formula & theory & remark & result \\
\hline
Ta5Si3 on Si(111), with segregated Se & r2SCAN with HSE06 band edges & this method failed its lab check & electron barrier 0.30 eV; hole barrier 0.82 eV \\
P-3m1 La2O3(0001) on I4/mcm AgAuF4(112) & r2SCAN+rVV10 with HSE06 band edges & - & valence offset (film less substrate) 0.54 eV; conduction offset (film less substrate) 3.51 eV \\
ZrRh₃ deposited on 6H-SiC (0001) & r2SCAN & - & interface energy 1.04 J/m² \\
TaIr₃ deposited on ZnS (001) & r2SCAN & - & interface energy 2.01 J/m² \\
VPt deposited on InP (001) & r2SCAN & - & interface energy 0.63 J/m² \\
crystalline TiZrN₂/amorphous HfO₂ interface, with 2 O/nm² at the interface & r2SCAN with HSE06 band edges & a learned potential made the glass; doubtful & hole barrier 3.867 eV \\
Fm-3m NiSi2(111) on I41/amd YSi2(103) & r2SCAN+rVV10 & - & work of separation 2.04 J/m²; shortest distance across 2.30 Å; contact potential 0.34 eV \\
Fm-3m PbS(110) on Pm-3m LaAlO3(110) & r2SCAN+rVV10 with HSE06 band edges & - & valence offset (film less substrate) 2.19 eV \\